First-principles data

Crystal, Space group, Method, Elastic constant C44 [GPa], Voigt-Reuss-Hill Poisson ratio ν_VRH, Polycrystalline P-wave velocity [km s⁻¹], Aggregate shear-wave velocity VS [km s⁻¹], θD^el [K]
cubic LiIrIn₂, "Fm3̄m, No. 225", LDA, 79.00, 0.345, 4.140, 2.013, 265.3